DFT results

gas-phase dissociative electron attachment e⁻ + MoO2(Me-amd) → MoO2⁻ + Me-amd, Me-amd: N,N'-dimethylacetamidinato; B2GP-PLYP-D3(BJ)//ωB97X-D3(BJ) (remark: not checked against measurements); thermochemical threshold Eth(0 K) 3.42 eV
gas-phase dissociative electron attachment e⁻ + MoCl(OMe) → Mo(OMe)⁻ + Cl; ωB97M-V//ωB97X-D3(BJ) (remark: not checked against measurements); thermochemical threshold Eth(0 K) 3.60 eV
gas-phase dissociative electron attachment e⁻ + PH(tBu) → P(tBu)⁻ + H; r²SCAN-D4//ωB97X-D3(BJ) (remark: not checked against measurements); thermochemical threshold Eth(0 K) 2.39 eV
gas-phase dissociative electron attachment e⁻ + SiMe2(iPr) → SiMe(iPr)⁻ + CH3; r²SCAN-D4//ωB97X-D3(BJ) (remark: not checked against measurements); thermochemical threshold Eth(0 K) 2.01 eV
the gas-phase dissociative ionization e⁻ + YBr3 → YBr2⁺ + Br + 2 e⁻; PBE0-D3(BJ)//ωB97X-D3(BJ) (remark: not checked against measurements); thermochemical threshold Eth(0 K) 11.13 eV
fragmentation of an isolated BH2(CF3) molecule into BH2⁻ and CF3 upon electron attachment; B2GP-PLYP-D3(BJ)//ωB97X-D3(BJ) (remark: not checked against measurements; a ground state's spin is unsure); thermochemical threshold Eth(0 K) 4.16 eV
gas-phase dissociative electron attachment e⁻ + PMe2(OtBu) → PMe(OtBu)⁻ + CH3; PBE0-D3(BJ)//ωB97X-D3(BJ) (remark: not checked against measurements); thermochemical threshold Eth(0 K) 2.54 eV
electron-attachment-induced cleavage of vapor-phase YCl2(SH) into neutral YCl(SH) and the atomic chlorine anion; PBE0-D3(BJ)//ωB97X-D3(BJ) (remark: not checked against measurements); thermochemical threshold Eth(0 K) 1.78 eV
gas-phase dissociative ionization e⁻ + InHEt2 → InEt2⁺ + H + 2 e⁻; ωB97M-V//ωB97X-D3(BJ) (remark: not checked against measurements); thermochemical threshold Eth(0 K) 8.70 eV
gas-phase dissociative electron attachment e⁻ + GeHMe2Cl → GeHMe2⁻ + Cl; CCSD(T)//ωB97X-D3(BJ) (remark: not checked against measurements); thermochemical threshold Eth(0 K) 3.09 eV
gas-phase dissociative ionization e⁻ + BHEt2 → BEt2⁺ + H + 2 e⁻; r²SCAN-D4//ωB97X-D3(BJ) (remark: not checked against measurements); thermochemical threshold Eth(0 K) 10.16 eV
gas-phase dissociative electron attachment e⁻ + SiMe2(NC4H8) → SiMe2⁻ + NC4H8, ligand: pyrrolidino; PBE0-D3(BJ)//ωB97X-D3(BJ) (remark: not checked against measurements); thermochemical threshold Eth(0 K) 2.38 eV
gas-phase ion-pair formation e⁻ + acnac → CH3C(O)CHC(CH3)N⁺ (rearranged) + CH3⁻ + e⁻, parent molecule: the neutral radical of the 4-methylamino-3-penten-2-onato ligand; ωB97M-V//ωB97X-D3(BJ) (remark: not checked against measurements); thermochemical threshold Eth(0 K) 8.66 eV
the gas-phase ion-pair formation e⁻ + AlMe(nPr) → AlMe⁺ + nPr⁻ + e⁻; PBE0-D3(BJ)//ωB97X-D3(BJ) (remark: not checked against measurements); thermochemical threshold Eth(0 K) 9.56 eV
gas-phase dissociative electron attachment e⁻ + i-C3F7 → CF3CCF3⁻ + F, parent molecule: heptafluoroisopropyl radical; r²SCAN-D4//ωB97X-D3(BJ) (remark: not checked against measurements); thermochemical threshold Eth(0 K) 2.13 eV
gas-phase dissociative electron attachment e⁻ + RuCp(allyl) → RuCp + allyl⁻; B2GP-PLYP-D3(BJ)//ωB97X-D3(BJ) (remark: not checked against measurements); thermochemical threshold Eth(0 K) 3.63 eV
gas-phase dissociative ionization e⁻ + SiCl2(NEt2) → SiCl2 + NEt2⁺ (rearranged) + 2 e⁻; PBE0-D3(BJ)//ωB97X-D3(BJ) (remark: not checked against measurements); thermochemical threshold Eth(0 K) 7.47 eV
gas-phase dissociative ionization e⁻ + TaCl4(OPh) → TaCl4 + OPh⁺ + 2 e⁻; r²SCAN-D4//ωB97X-D3(BJ) (remark: not checked against measurements); thermochemical threshold Eth(0 K) 12.04 eV
electron-impact fragmentation of ZrF(NH2) gas into the positive ion ZrF⁺ and the negative ion NH2⁻; CCSD(T)//ωB97X-D3(BJ) (remark: not checked against measurements; a ground state's spin is unsure); thermochemical threshold Eth(0 K) 10.32 eV
the gas-phase dissociative ionization e⁻ + WEtF5 → WF5⁺ + C2H5 + 2 e⁻; r²SCAN-D4//ωB97X-D3(BJ) (remark: not checked against measurements); thermochemical threshold Eth(0 K) 10.76 eV
the gas-phase dissociative ionization e⁻ + SnCl2(NH2) → SnCl(NH2) + Cl⁺ + 2 e⁻; B2GP-PLYP-D3(BJ)//ωB97X-D3(BJ) (remark: not checked against measurements); thermochemical threshold Eth(0 K) 14.72 eV
electron-impact ion-pair formation from gas-phase RhF5 giving RhF4⁺ and F⁻; PBE0-D3(BJ)//ωB97X-D3(BJ) (remark: not checked against measurements; a ground state's spin is unsure); thermochemical threshold Eth(0 K) 10.64 eV
electron-induced loss of a singly charged chlorine cation from gas-phase MoCl(CO)3 leaving neutral Mo(CO)3 and 2 free electrons; CCSD(T)//ωB97X-D3(BJ) (remark: not checked against measurements); thermochemical threshold Eth(0 K) 16.49 eV
gas-phase dissociative electron attachment e⁻ + Si(SiMe3)F2 → Si(SiMe3)F⁻ + F; CCSD(T)//ωB97X-D3(BJ) (remark: not checked against measurements); thermochemical threshold Eth(0 K) 4.42 eV